Simulation summary

Task: estimate the DFT (LDA) result for TaMo<sub>3</sub>N<sub>2</sub> in C2/m, #12.
Answer: mean distance between the tantalum site and the 3 closest atoms 2.127 Å